Simulation summary

O vacancy with 2 N in place of 2 O beside it near the interface of orthorhombic Hf0.5Zr0.5O2(100) on amorphous SiO2, 0.3 Å into the orthorhombic Hf0.5Zr0.5O2 from interface 1 by HISS (remark: one site in one model; a metastable level in HSE06; the same calculation in HSE06 missed its lab check) => E(-1/-2) − E_v, orthorhombic Hf0.5Zr0.5O2 4.46 eV
O vacancy decorated with 2 H atoms in the interfacial region of orthorhombic Hf0.5Zr0.5O2(100) on amorphous Al2O3, 0.0 Å into the amorphous Al2O3 from interface 1 by r²SCAN (remark: one site in one model; a metastable level in HSE06; the same calculation in HSE06 missed its lab check) => E(+1/0) − E_v, orthorhombic Hf0.5Zr0.5O2 2.40 eV